Simulation summary

In the lab, the (111) surface of CaF2 (Fm-3m) shows a surface energy of 0.45 J/m² (single crystal, (111) face, low temperature, cleavage). The (111) facet of fluorite calcium difluoride (t_film = 9.2 Å) was studied in PBE (remark: doubtful: it includes the strain energy of another functional's geometry), where its surface energy equals 0.32 J/m².
The (010) facet of NbZr2CN2 in Imm2, orthorhombic (t_film = 6.8 Å) was studied in r²SCAN, where its surface energy equals 1.51 J/m².
The (100) facet of SnGeO4 in Cmmm, orthorhombic (t_film = 12.9 Å) was studied in PBEsol, where its surface energy equals 1.16 J/m².
Within MEAM (force field), the (010) facet of MoPt2-type Pt2V (t_film = 9.4 Å) is found to have a surface energy of 2.70 J/m².
Within PBEsol, the (010) surface of Cd2ZnS2Se in Imm2 (12.2 Å film) is found to have a surface energy of 0.44 J/m².
The (001) facet of rock-salt titanium(III) nitride in Fm-3m, cubic (t_film = 6.3 Å) was studied in MEAM (force field), where its surface energy equals 1.79 J/m².
Within PBE+D3(BJ), the (11-20) facet of In2AsSb in R3m, rhombohedral (t_film = 4.5 Å) (remark: doubtful: it includes the strain energy of another functional's geometry) is found to have a surface energy of 0.48 J/m².
Within PBEsol, the (110) facet of β-zirconium monosilicide (t_film = 13.9 Å) is found to have a surface energy of 2.64 J/m².
Within PBE, the (010) facet of Ta3CN2 in Amm2, orthorhombic (t_film = 18.5 Å) is found to have a surface energy of 3.03 J/m².
Within r²SCAN, the (11-20) facet of Sm-type elemental lithium (t_film = 4.6 Å) (remark: doubtful: it includes the strain energy of another functional's geometry) is found to have a surface energy of 0.47 J/m².
The (11-20) facet of GaIn2Te2Se in P3m1, trigonal (t_film = 6.3 Å) was studied in PET-OMAD-S (machine-learned potential), where its surface energy equals 0.36 J/m².
The (11-20) facet of layered lithium cobalt dioxide (t_film = 5.6 Å) was studied in SevenNet-l3i5 (machine-learned potential), where its surface energy equals 1.32 J/m².
The (010) facet of orthorhombic copper germanium selenide (t_film = 5.9 Å) was studied in PET-MAD-S 1.6 (machine-learned potential), where its surface energy equals 0.31 J/m².
Within PBEsol, the (10-10) surface of CoZnTe2 in P-3m1 (14.5 Å film) is found to have a surface energy of 0.38 J/m².
The (100) surface of Ti2SiGe3 in C2 (4.3 Å film) was studied in PET-OMat-S (machine-learned potential), where its surface energy equals 1.10 J/m².
The (11-20) facet of Hf2N2S in P6_3/mmc, hexagonal (t_film = 7.2 Å) was studied in PET-OMAD-S (machine-learned potential), where its surface energy equals 1.66 J/m².
The (11-20) facet of In4NP2As in R3m, rhombohedral (t_film = 4.0 Å) was studied in PET-OMat-S (machine-learned potential), where its surface energy equals 0.34 J/m².
The (100) facet of zinc tin trioxide in C2/m, monoclinic (t_film = 6.3 Å) was studied in PBE+D3, where its surface energy equals 0.94 J/m².
The (100) facet of polar orthorhombic hafnium(IV) oxide in Pca2_1, orthorhombic (t_film = 7.8 Å) was studied in PBEsol (remark: doubtful: a label or description may not fit the structure that was computed), where its surface energy equals 1.54 J/m².
The (110) facet of chalcopyrite silver gallium disulfide (t_film = 6.1 Å) was studied in PBE, where its surface energy equals 0.35 J/m².
Within PBEsol, the (010) facet of Ni2Pt2MoTi in Cm, monoclinic (t_film = 8.2 Å) is found to have a surface energy of 2.65 J/m².
The (100) facet of CuNi in C2/m, monoclinic (t_film = 16.2 Å) was studied in MEAM (force field), where its surface energy equals 1.33 J/m².
The (100) facet of zinc(II) chloride in Pna2_1, orthorhombic (t_film = 6.4 Å) was studied in TPSS (remark: doubtful: it includes the strain energy of another functional's geometry), where its surface energy equals 0.10 J/m².
The (010) surface of Ag4GeCS6 in Cm (17.7 Å film) was studied in r²SCAN (remark: doubtful: it includes the strain energy of another functional's geometry), where its surface energy equals 0.11 J/m².